O3-CoNaO2(11-20) (space group R-3m) (5.9 Å film) was studied in GGA-PBE, where its avg. NN distance r_NN equals 1.986 angstrom, its film thickness measured between the outermost atomic centers equals 5.021 angstrom and its shortest nearest-neighbor distance equals 1.844 angstrom. Within GGA-PBE, TiZrHfN3 (space group P3m1) is found to have a DOS near E_F (about ±0.4 eV) of 0.337 states/eV per atom. Within HSE06@PBE, c-Si(110) (9.6 Å film, hydrogen-capped) is found to have a VBM depth below vacuum of 5.06 eV. Experiment gives bulk PbSe (halite, Fm-3m) a band gap of 0.26 eV (298 K). rock-salt PbSe(110) (space group Fm-3m) (6.5 Å film) was studied in HSEsol, where its theoretical band gap E_g equals 0.00 eV. Re_Mo (site 2 of 2) in ordered W0.25Mo0.75S2 (space group P-6m2) (8.33% Re) was studied in PBE+D3(BJ), where its unit-cell parameter a equals 3.146 angstrom, its cell parameter along the c axis equals 24.11 angstrom, its average bond length at the dopant site (6 nearest neighbors) equals 2.392 angstrom and its volumetric strain based on volume per atom equals -0.421 %. Within GGA-PBE, monoclinic AlGaO3(110) (space group C2/m) (11.6 Å film) is found to have a VBM depth below vacuum of 5.81 eV. Within GGA-PBE, WN(10-10) (space group P63mc) (5.0 Å film) (remark: doubtful) is found to have a DOS near E_F (about ±0.4 eV) of 0.793 states/eV per atom. Ti3Ag2TeP6O24 (space group R3) was studied in r²SCAN, where its volume equals 13.1 Å³/atom. Within PET-OMAD-S (machine-learned potential), AuInCa4N2 (space group Amm2) is found to have an aggregate shear-wave velocity V_S of 2.253 km/s and a θ_D from elastic constants of 274.4 K. CaMgMn3O8 (space group Cm) was studied in MACE-MPA-0 (machine-learned potential), where its bulk modulus equals 119 GPa. Ni4YB (space group P6/mmm) was studied in TPSS, where its DOS near E_F (about ±0.4 eV) equals 0.552 states/eV per atom. P_C (site 2 of 3) in Ti4WC5 (space group R-3m) (20% P) was studied in GGA-PBE, where its DOS near E_F (about ±0.4 eV) equals 0.376 states/eV per atom. Se_S (next to 1 Cd and 3 Mg) in ordered Mg0.5Cd0.5S (space group P3m1) (1 in 18) was studied in SCAN (remark: doubtful: it includes the strain energy of another functional's geometry), where its energy of substitution equals 0.37 eV. Sb_S (next to 3 Hf) in SnHfS2Se2 (space group P3m1) (1 in 8) was studied in r2SCAN+D3(BJ), where its energy of substitution equals 3.51 eV. Bi4Te5Se (space group R3m) was studied in PET-MAD-S 1.6+D3(BJ) (machine-learned potential), where its bulk modulus equals 30 GPa. spinel Cr2CdSe4 (space group Fd-3m) was studied in LDA, where its theoretical ε(lowest unoccupied) − ε(highest occupied) equals 0.108 eV.